DFT results

When diffusion of the Ir vacancy along the coincidence interface of IrAl(110) with Ta-terminated WC-type TaN(0001) (9:16 heterointerface supercell, azimuthal angle 5.9°, misfit strain of -0.4% and -4.2% accommodated in TaN) is calculated with RPBE (remark: the same calculation in r2SCAN missed its lab check; an idealized interface), the migration barrier in the easiest direction minus the bulk's, plus the segregation energy is -0.05 eV.

When diffusion of the pair of substitutional Ni and a vacancy on Si sites along the (114)[1-10] symmetric tilt grain boundary in C11b MoSi2 is calculated with RPBE (remark: not checked against measurements; may be too low, as the bulk's cell is small), the migration barrier in the easiest direction minus the bulk's, plus the segregation energy is -3.64 eV.